1. interstitial H in amorphous In-Ga-Sn-Zn oxide (In:Ga:Sn:Zn = 2:1:1:2), avg. over sites: HISS (remark: a learned potential made the glass; not checked against measurements; some of its traps are shallow in r2SCAN, and may ionise in a larger cell) transition level below conduction band (+1/-1) -0.53 eV, transition level below conduction band (+1/-1, after any downhill hop at each charge) -0.54 eV
2. interstitial H in amorphous In-Sn-Zn oxide (In:Sn:Zn = 4:1:1), 150-atom sample no. 6: DD-PBE0 (remark: a learned potential made the glass; not checked against measurements) transition level below conduction band (+1/-1, between each charge's most stable site, counting only the hydride at -1) -1.22 eV, transition level below conduction band (+1/-1, between each charge's most stable site) -0.71 eV
3. O_i in a-Ga-Zn-O (Ga:Zn = 1:2), peroxide site (stable at charge 0), O(1) coordinated by Zn 1.96 Å, Ga 1.98 Å, O(2) by Ga 1.89 Å, Zn 2.08 Å: HSE06 (relaxed in HSE06) (remark: a learned potential made the glass; not checked against measurements, and a related check on crystals missed; the RPA puts such levels lower in energy; one site in one model) transition level below conduction band (0/-2) 1.66 eV
4. chlorine substituting for oxygen in amorphous gallium zinc oxide with Ga:Zn = 1:5, avg. over sites: HISS (remark: a learned potential made the glass; not checked against measurements; some of its traps are shallow in r2SCAN, and may ionise in a larger cell) transition level below conduction band (+1/-1) -0.09 eV
5. self-trapped holes (a peroxide at charge +2) in amorphous In-Zn oxide (In:Zn = 5:1), within a few Å of an O site at the valence band maximum, originally coordinated to four In atoms at 2.16, 2.16, 2.25 and 2.49 Å: r2SCAN (remark: a learned potential made the glass; not checked against measurements, and a related check on crystals missed; a single hole may be bound too weakly; one site in one model) transition level below conduction band (+2/+1) 0.93 eV, transition level above valence band (+2/+1) 0.10 eV
6. hydrogen interstitial defect in amorphous In-Si-Zn oxide of metal composition In:Si:Zn = 3:1:2, model 1 (145 atoms/cell): r2SCAN (remark: a learned potential made the glass; not checked against measurements; the RPA puts such levels lower in energy) transition level below conduction band (+1/-1, between each charge's most stable site, counting only the hydride at -1) -1.15 eV, transition level below conduction band (+1/-1, between each charge's most stable site) -0.97 eV
7. an O vacancy in amorphous In-Ga-Zn oxide (In:Ga:Zn = 1:2:1), mean over sites: r2SCAN (remark: a learned potential made the glass; not checked against measurements; the RPA puts such levels lower in energy) transition level below conduction band (+2/0) -0.09 eV, transition level below conduction band (+2/0, after any downhill hop at each charge) -0.38 eV
8. fluorine substituting for oxygen in amorphous gallium zinc oxide with Ga:Zn = 1:1, in place of an O atom that had two Ga neighbors at 1.83 and 1.84 Å and one Zn neighbor at 1.98 Å: HISS (remark: a learned potential made the glass; not checked against measurements; one site in one model; one of its charges may have a lower form; includes a lasting rearrangement of the glass) transition level below conduction band (+1/-1) 0.16 eV
9. oxygen interstitial defect in amorphous In-Ga-Zn oxide of metal composition In:Ga:Zn = 2:1:2, at a site where it rests at charge 0 as a peroxide ion, with O bonded to Ga at 1.97 Å, In at 2.24 Å, and O bonded to Zn at 1.98 Å, Zn at 2.00 Å, Zn at 2.43 Å: HSE06 (relaxed in HSE06) (remark: a learned potential made the glass; not checked against measurements, and a related check on crystals missed; one site in one model; a lower form exists; includes a lasting rearrangement of the glass) transition level below conduction band (-1/-2) 1.29 eV, transition level above valence band (0/-2) 1.41 eV, transition level above valence band (-1/-2) 0.97 eV
10. H_i in a-SnO2, model 1 (156 atoms/cell): HSE06 (remark: a learned potential made the glass; not checked against measurements; the RPA puts such levels lower in energy) transition level below conduction band (+1/-1, between each charge's most stable site, counting only the hydride at -1) -1.29 eV, transition level below conduction band (+1/-1, between each charge's most stable site) -0.58 eV
11. nitrogen substituting for oxygen in amorphous indium gallium oxide with In:Ga = 1:5, on a threefold-coordinated O site with Ga neighbors at 1.84, 1.85 and 2.14 Å in the pristine host: HISS (remark: a learned potential made the glass; not checked against measurements, and a related check on crystals missed; a single hole may be bound too weakly; one site in one model) transition level below conduction band (+1/0) 1.62 eV, transition level below conduction band (0/-1) 0.96 eV, transition level above valence band (+1/0) 2.59 eV, transition level above valence band (0/-1) 3.25 eV
12. alpha-SnO in P4/nmm, no. 129, Si dopant on a Sn site: HSE06 (remark: an unsure finite-size correction; a less sure level; a charge may not be stable; this method missed its lab check) transition level below conduction band (+2/+1) 0.12 eV, transition level below conduction band (+1/0) 0.07 eV
13. ferroelectric LiNbO3, Cu in an interstitial position: HSE06 (remark: a lower state may be missing; less sure for a partly filled d or f shell; the host's gap is unsure; the guest may have taken a host atom's site; this method missed its lab check) transition level below conduction band (+1/0) 0.63 eV
14. fluorine substituting for oxygen in amorphous gallium zinc oxide with Ga:Zn = 2:1, on a threefold-coordinated O site with Ga neighbors at 1.89, 1.93 and 1.96 Å in the pristine host: r2SCAN (remark: a learned potential made the glass; not checked against measurements; one site in one model; one of its charges may have a lower form; includes a lasting rearrangement of the glass) transition level below conduction band (+1/-1) -0.29 eV
15. hydrogen interstitial defect in amorphous In-W-Zn oxide of metal composition In:W:Zn = 3:1:2, model 3 (155 atoms/cell): HISS (remark: a learned potential made the glass; not checked against measurements) transition level below conduction band (+1/-1, between each charge's most stable site, counting only the hydride at -1) -0.16 eV, transition level below conduction band (+1/-1, between each charge's most stable site) 0.09 eV
16. interstitial O in amorphous In-Ga oxide (In:Ga = 3:1), at a site where it rests at charge 0 as a peroxide ion, with O bonded to In at 2.09 Å, In at 2.23 Å, and O bonded to In at 2.20 Å, In at 2.22 Å: r2SCAN (remark: a learned potential made the glass; not checked against measurements, and a related check on crystals missed; a single hole may be bound too weakly; one site in one model) transition level below conduction band (-1/-2) 0.78 eV, transition level above valence band (-1/-2) 0.47 eV
17. H_i in a-In-Si-O (In:Si = 14:1), average of all samples: HSE06 (remark: a learned potential made the glass; not checked against measurements; the RPA puts such levels lower in energy) transition level below conduction band (+1/-1, between each charge's most stable site, counting only the hydride at -1) -1.35 eV
18. Cl on O's site in amorphous In-Zn oxide (In:Zn = 1:1), at an O site originally bonded to In at 2.08 Å, In at 2.12 Å, In at 2.15 Å: HSE06 (remark: a learned potential made the glass; not checked against measurements; one site in one model; one of its charges may have a lower form; may include the glass's own relaxation; includes a lasting rearrangement of the glass) transition level below conduction band (+1/-1) -0.71 eV